Computed values

According to r²SCAN+rVV10, trigonal Br5Ca2GaSe (P3m1) has an electron density-of-states effective mass of 0.46 m0, an electron effective mass in the lightest direction of 0.17 m0, a vertical energy gap from the conduction band edge to the next band up of 3.30 eV, a hole DOS mass of 5.03 m0, an effective hole mass mh* along the direction of smallest mass of 2.46 m0 and an energy separation between the highest and second-highest valence bands at the VBM k-point of 0.00 eV. According to DFT (r2SCAN), BiGaSe3 (Cm) has an electronic dielectric constant of 8.89. According to DFT (r2SCAN), chalcopyrite BCuS2 has an electron band mass of 0.46 m0. At the DFT-PBEsol level, monoclinic In3Pd2Pt4Y3 (C2/m) (wavelength: 633, thickness: 10) shows a colour coordinate b* of 16, a chroma C* of 20, a total solar absorptance of a smooth, flat surface of 34 %, a light transmittance τv of a layer of thickness 10 nm under daylight illumination of 50 %, a spectral bandwidth of optical hyperbolicity of 0.00 eV and a polarised reflectance contrast ΔR at 633 nm of 11 points. At the DFT (r2SCAN) level, La2C2I (C2/c) shows an electrical resistivity at 300 K of 80.5 μΩ·cm. According to DFT (r2SCAN), cubic AcH3Li (Pm-3m) has a net magnetization of 0.05 Bohr magnetons per atom. According to DFT (r2SCAN), Na13Sn3Te2 (I4/mmm) has a ΔHf of -0.49 eV per atom. At the r²SCAN+rVV10 level, SCl (Aea2) shows a cell volume per atom of 26.5 Å3/atom.